Computed values

[r²SCAN] Au4Cu4In(100) (space group I4/m), 12.1 Å film: mean nearest-neighbour (NN) spacing = 2.566 Å, vertical distance between the film's topmost and bottommost nuclei = 10.83 Å, smallest interatomic separation = 2.479 Å
[r²SCAN+rVV10] AuTlBr4 (space group C2/m), sheet, 3 layers: mean nearest-neighbour (NN) spacing = 2.606 Å, height difference Δz between the highest and lowest atoms = 16.34 Å, average interlayer distance d = 6.427 Å
[r²SCAN] NbWMo(100) (space group C2/m), 7.8 Å film: mean nearest-neighbour (NN) spacing = 2.638 Å, vertical distance between the film's topmost and bottommost nuclei = 6.409 Å, smallest interatomic separation = 2.511 Å
[r²SCAN] HfTiNiSi2(100) (space group I-4m2), 5.7 Å film: mean nearest-neighbour (NN) spacing = 2.450 Å, vertical distance between the film's topmost and bottommost nuclei = 4.529 Å, smallest interatomic separation = 2.299 Å
[r²SCAN] CoNi3Cu2(11-20) (space group P3m1), 3.7 Å film: mean nearest-neighbour (NN) spacing = 2.357 Å, vertical distance between the film's topmost and bottommost nuclei = 2.428 Å, smallest interatomic separation = 2.267 Å
[GGA-PBEsol] Mn2FeAl3(110) (space group P4/mmm), 8.0 Å film: mean nearest-neighbour (NN) spacing = 2.493 Å, vertical distance between the film's topmost and bottommost nuclei = 6.365 Å, smallest interatomic separation = 2.447 Å
[r²SCAN] Ga-III(110) (space group I4/mmm), 6.0 Å film: mean nearest-neighbour (NN) spacing = 2.850 Å, vertical distance between the film's topmost and bottommost nuclei = 4.086 Å, smallest interatomic separation = 2.850 Å
[r²SCAN] MgHfZrPd (space group P4mm), (110) surface, 9.2 Å film: mean nearest-neighbour (NN) spacing = 2.800 Å, vertical distance between the film's topmost and bottommost nuclei = 7.073 Å, smallest interatomic separation = 2.693 Å
[r²SCAN] Sr4Au2N(001) (space group I4/mmm), 15.7 Å film: mean nearest-neighbour (NN) spacing = 2.750 Å, vertical distance between the film's topmost and bottommost nuclei = 13.03 Å, smallest interatomic separation = 2.449 Å
[r²SCAN] Ba2SrPd(010) (space group Immm), 6.1 Å film: mean nearest-neighbour (NN) spacing = 3.021 Å, vertical distance between the film's topmost and bottommost nuclei = 3.179 Å, smallest interatomic separation = 2.909 Å
[GGA-PBEsol] Ge2Si10H3, sheet, with F for the outermost H: mean nearest-neighbour (NN) spacing = 2.071 Å, height difference Δz between the highest and lowest atoms = 13.70 Å, distance from a substituted site to the nearest host atom in the film = 1.605 Å
[r²SCAN] tetragonal YC2(001), 15.4 Å film: mean nearest-neighbour (NN) spacing = 1.663 Å, vertical distance between the film's topmost and bottommost nuclei = 13.63 Å, smallest interatomic separation = 1.289 Å
[r²SCAN] NaPdTl2F6(100) (space group I4/mmm), 8.9 Å film: mean nearest-neighbour (NN) spacing = 2.202 Å, vertical distance between the film's topmost and bottommost nuclei = 8.509 Å, smallest interatomic separation = 1.937 Å
[GGA-PBEsol] Zr4N, (110) film, about 11 Å thick, with Sn for the outermost Zr: mean nearest-neighbour (NN) spacing = 2.281 Å, height difference Δz between the highest and lowest atoms = 9.981 Å, distance from a substituted site to the nearest host atom in the film = 2.930 Å
[r²SCAN] Pt5Ni4(001) (space group C2/m), 22.7 Å film: mean nearest-neighbour (NN) spacing = 2.577 Å, vertical distance between the film's topmost and bottommost nuclei = 21.54 Å, smallest interatomic separation = 2.404 Å
[GGA-PBEsol] HfB2, slab cut parallel to the (10-11) plane, about 15 Å thick, with Zr for the outermost Hf: mean nearest-neighbour (NN) spacing = 2.008 Å, height difference Δz between the highest and lowest atoms = 13.24 Å, distance from a substituted site to the nearest host atom in the film = 2.416 Å
[HSE] CdTe(001) (space group Pnma), 15.3 Å film: mean nearest-neighbour (NN) spacing = 2.806 Å, vertical distance between the film's topmost and bottommost nuclei = 13.82 Å, smallest interatomic separation = 2.713 Å
[GGA-PBEsol] rock salt PuSb(001), 12.3 Å film: mean nearest-neighbour (NN) spacing = 3.047 Å, vertical distance between the film's topmost and bottommost nuclei = 9.518 Å, smallest interatomic separation = 3.022 Å
[r²SCAN] Ta2Sn (space group I4/mmm), (001) surface, 9.0 Å film: mean nearest-neighbour (NN) spacing = 2.789 Å, vertical distance between the film's topmost and bottommost nuclei = 7.133 Å, smallest interatomic separation = 2.767 Å
[HSE] BiGaO3(100) (space group Pnma), 8.4 Å film: mean nearest-neighbour (NN) spacing = 1.984 Å, vertical distance between the film's topmost and bottommost nuclei = 7.561 Å, smallest interatomic separation = 1.862 Å
[r²SCAN] TiAgIn(100) (space group C2/m), 14.3 Å film: mean nearest-neighbour (NN) spacing = 2.856 Å, vertical distance between the film's topmost and bottommost nuclei = 12.33 Å, smallest interatomic separation = 2.789 Å
[r²SCAN] Y3IrPd2Al3(10-10) (space group P-62m), 6.0 Å film: mean nearest-neighbour (NN) spacing = 2.665 Å, vertical distance between the film's topmost and bottommost nuclei = 4.744 Å, smallest interatomic separation = 2.571 Å
[r²SCAN] Pt2PdNi4 (space group R3m), (11-20) surface, 5.3 Å film: mean nearest-neighbour (NN) spacing = 2.458 Å, vertical distance between the film's topmost and bottommost nuclei = 4.096 Å, smallest interatomic separation = 2.355 Å
[HSE] SrAgBiSe3(010) (space group P2_1/m), 8.4 Å film: mean nearest-neighbour (NN) spacing = 2.717 Å, vertical distance between the film's topmost and bottommost nuclei = 9.044 Å, smallest interatomic separation = 2.486 Å